crystal; space group; theory; result; experimental value
orthorhombic GeTe; -; r2SCAN+rVV10; "ρ 6.167 g/cm^3; avg. NN distance rNN 2.835 Å; unit-cell edge length a 12.03 Å; cell length b 4.181 Å; unit-cell parameter c 4.288 Å; mean distance between the tellurium site and the 3 closest atoms 2.837 Å"; GeTe (R3m): density 6.2 g/cm³
PbSb2Te4; I-4m2, #119; PBEsol; "ρ 6.807 g/cm^3; avg. NN distance rNN 3.033 Å; unit-cell edge length a 6.163 Å; unit-cell parameter c 12.34 Å; mean distance between the lead site and the 6 closest atoms 3.112 Å"; -
WReS2Te2; P-6m2, #187; PBE+D3(BJ); "ρ 9.163 g/cm^3; avg. NN distance rNN 2.558 Å; unit-cell edge length a 3.378 Å; unit-cell parameter c 12.64 Å; mean distance between the tungsten site and the 6 closest atoms 2.708 Å"; -
rock salt ZnS; Fm-3m, #225; PBE; "ρ 4.879 g/cm^3; avg. NN distance rNN 2.550 Å; unit-cell edge length a 5.100 Å; mean distance between the zinc site and the 6 closest atoms 2.550 Å"; ZnS (β, hexagonal 6mm, P63mc): density 4.1 g/cm³ (single crystal)
TaRuCoPt; P4mm, #99; PBE; "ρ 15.27 g/cm^3; avg. NN distance rNN 2.623 Å; unit-cell edge length a 3.225 Å; unit-cell parameter c 5.603 Å; mean distance between the platinum site and the 14 closest atoms 2.852 Å"; -
TiTaO4; Cmmm, #65; PBE; "ρ 7.088 g/cm^3; avg. NN distance rNN 2.016 Å; unit-cell edge length a 6.672 Å; cell length b 6.810 Å; unit-cell parameter c 3.019 Å; mean distance between the tantalum site and the 6 closest atoms 2.023 Å"; -
FeSi; F-43m, #216; PBEsol; "ρ 4.197 g/cm^3; avg. NN distance rNN 2.209 Å; unit-cell edge length a 5.102 Å; shortest interatomic distance involving Fe 2.209 Å"; FeSi (P213): density 6.1 g/cm³
hcp Cr; P63/mmc; PBE; "ρ 7.247 g/cm^3; avg. NN distance rNN 2.485 Å; unit-cell edge length a 2.485 Å; unit-cell parameter c 4.456 Å; shortest interatomic distance involving Cr 2.485 Å"; Cr (bcc, Im-3m): density 7.2 g/cm³
Hf2CB; R-3m, #166; LDA; "ρ 12.43 g/cm^3; avg. NN distance rNN 2.311 Å; unit-cell edge length a 3.262 Å; unit-cell parameter c 16.52 Å; mean distance between the boron site and the 6 closest atoms 2.378 Å"; -
SiO2; P3121; LDA; "ρ 2.699 g/cm^3; avg. NN distance rNN 1.613 Å; unit-cell edge length a 4.878 Å; unit-cell parameter c 5.381 Å; mean distance between the silicon site and the 4 closest atoms 1.615 Å"; density 2.65 g/cm³ (α-quartz (low quartz)), a = 4.91, c = 5.4 Å (low quartz (trigonal), low-temperature form, called beta in source)
MnGeS2; Pmmm, #47; PBEsol; "ρ 4.601 g/cm^3; avg. NN distance rNN 2.572 Å; unit-cell edge length a 3.660 Å; cell length b 3.674 Å; unit-cell parameter c 5.145 Å; mean distance between the sulfur site and the 6 closest atoms 2.586 Å"; -
B4N3P; P3m1, #156; PBEsol; "ρ 3.382 g/cm^3; avg. NN distance rNN 1.607 Å; unit-cell edge length a 2.688 Å; unit-cell parameter c 9.117 Å; average first-shell bond length around the B site 1.618 Å"; -